Simulation summary

compound	symmetry	functional	remark	formation energy [eV/atom]
ordered Rb<sub>0.5</sub>Li<sub>2.5</sub>H<sub>2</sub>At	C222	PET-MAD-S 1.6 (machine-learned potential)	-	-0.57
ordered In<sub>0.2</sub>Ga<sub>0.6</sub>Al<sub>0.2</sub>Sb	R3m	PBEsol	-	-0.09
Bi<sub>2</sub>LuO<sub>4</sub>F	C2/m	SevenNet-l3i5 (machine-learned potential)	-	-2.17
Na4Br3F	Pm-3m	PBEsol	-	-1.81
GaAlBiSb	Cc	LDA	doubtful: it includes the strain energy of another functional's geometry	-0.04
HfPtGa<sub>2</sub>	Cmcm	HSE06	-	-0.84
BaMgTe2	Cmcm	PET-OMat-S (machine-learned potential)	-	-1.28
NbMoSi<sub>2</sub>	Imm2	PBEsol	-	-0.31